DFT results

When the (11-2) surface plane of lanthanum tin oxide (La<sub>5</sub>Sn<sub>2</sub>O<sub>12</sub>) (C2/m) (O-terminated, with O beneath) is calculated with r2SCAN, the electron work function is 5.6 eV.